Simulation summary

a mean-field microkinetic model on r2SCAN+rVV10//rev-vdW-DF2 (worse than guessing on published processes) run on thermal ALD of W on W(110) from WCl5, then chd, doses: 10 Pa for 2 s then 100 Pa for 10 s, with 5 s purges, chd: 1,3-cyclohexadiene (remark: this model missed its lab check; no growth of W; that may be false, as this functional puts deposition too far uphill) finished: net areal density of W atoms added per cycle at 100 °C = 0.00 atoms/nm², net areal density of W atoms added per cycle at 400 °C = 0.00 atoms/nm²